DFT results

C2H10CdCl4N2 (P21/c), (001) surface, ending in HCl over H; r2SCAN+rVV10; direction-averaged surface stress (tensile positive): 0.2 N/m
Y2Ag3BiS6 (C2/m), (20-1) surface, ending in half a plane of Ag over Ag and 3 S; r²SCAN; direction-averaged surface stress (tensile positive): -0.9 N/m
Ga2Ho (10-10) (No. 191), outermost layer a half layer of Ho, subsurface Ga; r²SCAN; direction-averaged surface stress (tensile positive): 0.5 N/m
ZnTi4N2 (130) (No. 63), outermost layer Zn, subsurface 3 Ti; r²SCAN; direction-averaged surface stress (tensile positive): 2.8 N/m
TaH (Cccm), (110) surface, ending in half a plane of TaH2 over Ta; r²SCAN; direction-averaged surface stress (tensile positive): 2.3 N/m
Cu2DyGe2 (001) (No. 139), outermost layer a half layer of Dy, subsurface Ge; r²SCAN; direction-averaged surface stress (tensile positive): 0.5 N/m
Mo7La7O30 (10-10) (No. 148), outermost layer 2 O (out of 5 O), subsurface 2 O (out of 3 O), La (out of LaO), LaO, Mo, Mo (out of MoO), O, O (out of MoO), O (out of LaO), O, O (out of 3 O), 2 O, 3 O (out of 5 O) and LaMo; r2SCAN+U; direction-averaged surface stress (tensile positive): 0.8 N/m
RhVAs (210) (No. 62), outermost layer As, subsurface V; r²SCAN; direction-averaged surface stress (tensile positive): 2.3 N/m
Ag2GeSe2S (110) (No. 36), outermost layer SeS, subsurface Ge; r2SCAN+rVV10; direction-averaged surface stress (tensile positive): 0.0 N/m
NaIn (Fd-3m), (110) surface, ending in NaIn over NaIn; r²SCAN; direction-averaged surface stress (tensile positive): 0.8 N/m
SrAgAl6 (P4/mmm), (102) surface, ending in Al over Al and Al; r²SCAN; direction-averaged surface stress (tensile positive): 0.6 N/m
In3CuP2S2 (114) (No. 115), outermost layer In3CuP2S2, subsurface In3CuP2S2; r²SCAN; direction-averaged surface stress (tensile positive): 0.2 N/m
In2GeTe (001) (No. 122), outermost layer a half layer of In, subsurface GeTe; r2SCAN+rVV10; direction-averaged surface stress (tensile positive): 0.4 N/m
Sr2Cu3O4Br2 (I4/mmm), (103) surface, ending in half a plane of Cu over O2Br; r²SCAN; direction-averaged surface stress (tensile positive): 0.3 N/m
Nb3TiO6 (21-34) (No. 148), outermost layer TiO2 (out of Nb3TiO6), subsurface NbO2 (out of Nb3TiO6), TiNb2O4 (out of Nb3TiO6), Nb3O4 (out of Nb3TiO6) and Nb3TiO6; r2SCAN+U; direction-averaged surface stress (tensile positive): 0.1 N/m
Ru2O5 (001) (No. 15), outermost layer O, subsurface O; r²SCAN; direction-averaged surface stress (tensile positive): 1.0 N/m
Y2OS2 (10-2) (No. 14), outermost layer S, subsurface Y; r²SCAN; direction-averaged surface stress (tensile positive): 1.1 N/m
NiZr2As2 (0001) (No. 194), outermost layer a half layer of As, subsurface Zr; r²SCAN; direction-averaged surface stress (tensile positive): 0.6 N/m
TaAs2 (001) (No. 12), outermost layer As, subsurface Ta; r²SCAN; direction-averaged surface stress (tensile positive): -0.2 N/m
Ga (Cmce), (100) surface, ending in Ga over Ga; r²SCAN; direction-averaged surface stress (tensile positive): 0.9 N/m
τ7-Al3Fe2Si3 (010), outermost layer Al, subsurface Fe4Al4Si6; r²SCAN; direction-averaged surface stress (tensile positive): 1.3 N/m
trirutile MgSb2O6 (100), outermost layer 3 O, subsurface MgSb2; r²SCAN; direction-averaged surface stress (tensile positive): 1.1 N/m
Nb6Ni16Si7 (Fm-3m), (100) surface, ending in half a plane of Si over Nb; r²SCAN; direction-averaged surface stress (tensile positive): 1.6 N/m
beta-SrSi2 (I41/amd), (101) surface, ending in Sr over Si; r²SCAN; direction-averaged surface stress (tensile positive): 0.6 N/m